Calculations on a carbon dopant on a nitrogen site paired with a sulfur dopant on a nitrogen site in c-BN (charge +1, spin 1/2, about Cs symmetry, nucleus: B with 3 N at 1.56 to 1.59 Å and 1 C at 1.57 Å, 1.57 Å from the atom with the most spin, mean of 2 alike) with HSE06 (remark: in a test radical the isotropic part was over 25% off the all-electron value) yield an isotropic ¹¹B hyperfine coupling a of -12.0 MHz and an axial ¹¹B hyperfine coupling b (A∥ = a + 2b) of 1.39 MHz.